Simulation summary

β-Ga2O3 (C2/m), Hf on Ga's site next to a vacancy of Ga, charge -2, on the Ga site with 4 O at 1.84 to 1.87 Å / r²SCAN (remark: such values missed their lab check, which had only other elements) / initial-state Ga 2p binding-energy shift from the perfect crystal (mean over 4 atoms 2.9 Å from the defect's centre) -0.54 eV / initial-state Ga 2p binding-energy shift from the perfect crystal (mean over 3 atoms 3.4 Å from the defect's centre) -0.56 eV